{"formula": "O diffusion along the Σ7 (321)[-111] symmetric tilt grain boundary in bcc Mo", "xc": "DFT (PBEsol)", "remark": "the same calculation in r2SCAN missed its lab check", "segregation energy from the Mo lattice interior, most stable bulk site as reference (negative = stable segregation) [eV]": -2.36}